Calculated properties

compound & system & functional & remark & result \\
\hline
initially bare Rh(100), after adsorbing 7.0 Br per nm² & reaction Br(g) → Br(surface), 1.15 nm² cell & rev-vdW-DF2//r2SCAN+rVV10 & r2SCAN+rVV10 missed its lab check; its electronic state is in doubt; r2SCAN+rVV10's magnetism here may be an artefact & ΔE$_r$ averaged over coverage from 0 to this value -3.32 eV \\
H adsorbed on clean Ru(10-10), coverage 17.4 nm⁻² & reaction 1/2 H2(g) → H(surface), A = 0.92 nm² per surface cell & rev-vdW-DF2//r2SCAN+rVV10 & r2SCAN+rVV10 missed its lab check; r2SCAN+rVV10's magnetism here may be an artefact & ΔE$_r$ averaged over coverage from 0 to this value -0.49 eV; mean reaction energy between 13.1 nm⁻² and this coverage -0.33 eV \\
initially bare rutile GeO2(110), after replacing 3.7 O per nm² by 2 Br each & reaction O(surface) + Br2(g) → 2 Br(surface) + 1/2 O2(g), 1.07 nm² cell & RPBE//r2SCAN+rVV10 & not checked against measurements; a rebuilt layer, which a real surface needn't reach; sensitive to the slab's thickness; this coverage is unstable against its neighbours, or a lower structure was missed & ΔE$_r$ averaged over coverage from 0 to this value 1.26 eV \\
initially bare ZrN(100), after replacing 4.8 N per nm² by 2 O each & reaction N(surface) + O2(g) → 2 O(surface) + 1/2 N2(g), 0.84 nm² cell & rev-vdW-DF2//r2SCAN+rVV10 & not checked against measurements; a rebuilt layer, which a real surface needn't reach & ΔE$_r$ averaged over coverage from 0 to this value -6.22 eV \\
La$_2$O$_3$(0001) (hexagonal), starting from the bare surface, with 0.8 O per square nanometre exchanged for 2 Cl apiece & reaction O(surface) + 2 HCl(g) → 2 Cl(surface) + H2O(g), A = 1.20 nm² per surface cell & r2SCAN+rVV10 & not checked against measurements & ΔE$_r$ averaged over coverage from 0 to this value -2.68 eV \\
H-terminated 4H-SiC(000-1) (one H per top C) with 9.2 H per nm² replaced by I & reaction H(surface) + HI(g) → I(surface) + H2(g), A = 0.98 nm² per surface cell & HSE06//r2SCAN+rVV10 & r2SCAN+rVV10 missed its lab check on metals; on the hexagonally stacked one of this polytype's two terraces; this coverage is unstable against its neighbours, or a lower structure was missed & ΔE$_r$ averaged over coverage from 0 to this value 2.05 eV; mean reaction energy between 6.1 nm⁻² and this coverage 3.87 eV \\
(10-10) surface of GaN, capped with one OH per top-layer Ga and one H per top-layer N, in which 4.1 OH per nm² have been replaced by Br & reaction OH(surface) + HBr(g) → Br(surface) + H2O(g), A = 0.99 nm² per surface cell & rev-vdW-DF2//r2SCAN+rVV10 & not checked against measurements & ΔE$_r$ averaged over coverage from 0 to this value -0.51 eV; mean reaction energy between 2.0 nm⁻² and this coverage -0.41 eV \\
originally adsorbate-free Ge(100) with buckled dimer rows in p(2×2) order, with 7.8 I nm⁻² added by adsorption & reaction I(g) → I(surface), A = 1.28 nm² per surface cell & RPBE//r2SCAN+rVV10 & r2SCAN+rVV10 missed its lab check on metals; a rebuilt layer, which a real surface needn't reach & ΔE$_r$ averaged over coverage from 0 to this value -1.72 eV \\
clean TiN(100) surface after uptake of 2.8 S atoms/nm² & reaction S(g) → S(surface), A = 0.71 nm² per surface cell & rev-vdW-DF2//r2SCAN+rVV10 & not checked against measurements; a rebuilt layer, which a real surface needn't reach & ΔE$_r$ averaged over coverage from 0 to this value -3.80 eV \\
Br adsorbed on clean W(110), coverage 7.1 nm⁻² & reaction HBr(g) → Br(surface) + 1/2 H2(g), A = 0.85 nm² per surface cell & rev-vdW-DF2//r2SCAN+rVV10 & r2SCAN+rVV10 missed its lab check & ΔE$_r$ averaged over coverage from 0 to this value -2.01 eV \\
initially bare Nb(110), after adsorbing 13.0 Br per nm² & reaction 1/2 Br2(g) → Br(surface), 0.92 nm² cell & r2SCAN+rVV10 & this method missed its lab check; a rebuilt layer, which a real surface needn't reach & ΔE$_r$ averaged over coverage from 0 to this value -2.45 eV; mean reaction energy between 9.8 nm⁻² and this coverage -1.24 eV \\
initially clean m-HfO$_2$(-111) after O → 2 Br exchange at 6.9 O sites per nm² & reaction O(surface) + Br2(g) → 2 Br(surface) + 1/2 O2(g), A = 1.31 nm² per surface cell & HSE06//r2SCAN+rVV10 & not checked against measurements; a rebuilt layer, which a real surface needn't reach & ΔE$_r$ averaged over coverage from 0 to this value 1.09 eV \\
Si(111), with one H on each top Si atom, after adsorbing 6.9 H per nm² & reaction 1/2 H2(g) → H(surface), 1.15 nm² cell & RPBE//r2SCAN+rVV10 & r2SCAN+rVV10 missed its lab check on metals; a rebuilt layer, which a real surface needn't reach & mean reaction energy between 5.2 nm⁻² and this coverage 0.30 eV \\
initially bare CoSi2(111), ending in a Si-Co-Si trilayer, after adsorbing 0.9 Br per nm² & reaction HBr(g) → Br(surface) + 1/2 H2(g), 1.10 nm² cell & RPBE//r2SCAN+rVV10 & not checked against measurements & ΔE$_r$ averaged over coverage from 0 to this value -0.75 eV \\
S adsorbed on clean Au(100), coverage 3.0 nm⁻² & reaction H2S(g) → S(surface) + H2(g), A = 1.34 nm² per surface cell & r2SCAN+rVV10 & this method missed its lab check & ΔE$_r$ averaged over coverage from 0 to this value -0.72 eV \\
initially bare Ta(110), after adsorbing 3.3 Cl per nm² & reaction Cl(g) → Cl(surface), 0.92 nm² cell & RPBE//r2SCAN+rVV10 & r2SCAN+rVV10 missed its lab check & ΔE$_r$ averaged over coverage from 0 to this value -4.26 eV \\
O adsorbed on clean Ir(111), coverage 5.2 nm⁻² & reaction H2O(g) → O(surface) + H2(g), A = 0.76 nm² per surface cell & RPBE//r2SCAN+rVV10 & r2SCAN+rVV10 missed its lab check & ΔE$_r$ averaged over coverage from 0 to this value 1.02 eV \\
rearranged form of bare C54-TiSi2(001), after adsorbing 3.8 N per nm² & reaction N(g) → N(surface), 1.57 nm² cell & RPBE//r2SCAN+rVV10 & not checked against measurements; a rebuilt layer, which a real surface needn't reach & ΔE$_r$ averaged over coverage from 0 to this value -6.11 eV \\
initially bare rutile TiO2(110), after replacing 5.2 O per nm² by S & reaction O(surface) + H2S(g) → S(surface) + H2O(g), A = 1.15 nm² per surface cell & HSE06//r2SCAN+rVV10 & not checked against measurements; sensitive to the slab's thickness & ΔE$_r$ averaged over coverage from 0 to this value 0.68 eV; mean reaction energy between 3.5 nm⁻² and this coverage 0.79 eV \\
clean InP(110) surface after uptake of 10.9 H atoms/nm² & reaction H(g) → H(surface), A = 1.47 nm² per surface cell & HSE06//r2SCAN+rVV10 & r2SCAN+rVV10 missed its lab check on metals; a rebuilt layer, which a real surface needn't reach & ΔE$_r$ averaged over coverage from 0 to this value -2.36 eV \\
initially bare cubic TaN(100), after adsorbing 10.4 O per nm² & reaction O(g) → O(surface), 0.77 nm² cell & r2SCAN+rVV10 & not checked against measurements; a lower structure may exist; a rebuilt layer, which a real surface needn't reach; r2SCAN+rVV10's magnetism here may be an artefact; the slab may be too thin; the starting surface has a lower form & ΔE$_r$ averaged over coverage from 0 to this value -7.39 eV \\
rearranged form of bare β-Si3N4(0001), after adsorbing 5.3 Cl per nm² & reaction Cl(g) → Cl(surface), 1.50 nm² cell & HSE06//r2SCAN+rVV10 & not checked against measurements; a rebuilt layer, which a real surface needn't reach; its edge-sharing tetrahedra may be unusually reactive & ΔE$_r$ averaged over coverage from 0 to this value -3.44 eV \\
bare m-ZrO$_2$(001) + 2.8 HF(ads)/nm² in a rearranged geometry & reaction HF(g) → HF(surface, split or whole), A = 1.07 nm² per surface cell & (RPA+rSE)@PBEsol//r2SCAN+rVV10 & not checked against measurements; a rebuilt layer, which a real surface needn't reach; rSE may overbind here & ΔE$_r$ averaged over coverage from 0 to this value -2.45 eV \\
H adsorbed on clean Ag(111), coverage 3.5 nm⁻² & reaction H(g) → H(surface), A = 0.86 nm² per surface cell & rev-vdW-DF2//r2SCAN+rVV10 & r2SCAN+rVV10 missed its lab check & ΔE$_r$ averaged over coverage from 0 to this value -2.25 eV \\
clean HfN(100) surface after uptake of 29.4 F atoms/nm² & reaction HF(g) → F(surface) + 1/2 H2(g), A = 0.81 nm² per surface cell & RPBE//r2SCAN+rVV10 & not checked against measurements; a rebuilt layer, which a real surface needn't reach; the slab may be too thin & ΔE$_r$ averaged over coverage from 0 to this value -1.12 eV \\
diamond(111), with one H on each top C atom, after adsorbing 9.1 O per nm² & reaction O(g) → O(surface), A = 0.88 nm² per surface cell & r2SCAN+rVV10 & this method missed its lab check on metals & ΔE$_r$ averaged over coverage from 0 to this value -4.68 eV \\
initially bare Cu2O(111), after adsorbing 9.7 HCl per nm² & reaction HCl(g) → HCl(surface, split or whole), 1.24 nm² cell & RPA@PBEsol//r2SCAN+rVV10 & not checked against measurements; a rebuilt layer, which a real surface needn't reach & ΔE$_r$ averaged over coverage from 0 to this value -1.29 eV \\
initially bare NbN(100) after replacing 5.2 N per nm² with O & reaction N(surface) + 1/2 O2(g) → O(surface) + 1/2 N2(g), A = 0.78 nm² per surface cell & rev-vdW-DF2//r2SCAN+rVV10 & not checked against measurements; the slab may be too thin & ΔE$_r$ averaged over coverage from 0 to this value -1.80 eV \\
S adsorbed on clean Cu(100), coverage 3.9 nm⁻² & reaction H2S(g) → S(surface) + H2(g), A = 1.01 nm² per surface cell & r2SCAN+rVV10 & this method missed its lab check & ΔE$_r$ averaged over coverage from 0 to this value -2.08 eV \\
H adsorbed on clean Co(0001), coverage 28.5 nm⁻² & reaction H(g) → H(surface), A = 0.63 nm² per surface cell & RPBE//r2SCAN+rVV10 & r2SCAN+rVV10 missed its lab check; a lower structure may exist; its electronic state is in doubt & ΔE$_r$ averaged over coverage from 0 to this value -2.38 eV \\
initially clean NiSi(010) (Pnma setting, b the shortest axis) after adsorption of 10.6 N/nm² & reaction 1/2 N2(g) → N(surface), A = 1.13 nm² per surface cell & r2SCAN+rVV10 & not checked against measurements; a rebuilt layer, which a real surface needn't reach; the starting surface has a lower form & ΔE$_r$ averaged over coverage from 0 to this value -0.98 eV; mean reaction energy between 7.1 nm⁻² and this coverage -0.53 eV \\
initially bare α-MoO3(010), after replacing 1.5 O per nm² by S & reaction O(surface) + H2S(g) → S(surface) + H2O(g), A = 1.29 nm² per surface cell & rev-vdW-DF2//r2SCAN+rVV10 & not checked against measurements; the slab may be too thin & ΔE$_r$ averaged over coverage from 0 to this value -0.15 eV; mean reaction energy between 0.8 nm⁻² and this coverage -0.17 eV \\